| Formula | Symmetry | Case | Method | Result |
|---|---|---|---|---|
| 1T-silicon ditelluride | - | substitutional Au on the Si site, 5.56% Au doping | rVV10 | a-axis length 3.848 Å; c-axis lattice parameter 6.704 Å; average distance from the impurity site to the 6 nearest atoms 2.826 Å; per-atom volume change ΔV/V0 0.012 % |
| Ag2CdSnS4 | Pm, no. 6 | - | r2SCAN | a-axis length 6.783 Å; unit-cell parameter b 4.024 Å; c-axis lattice parameter 7.276 Å |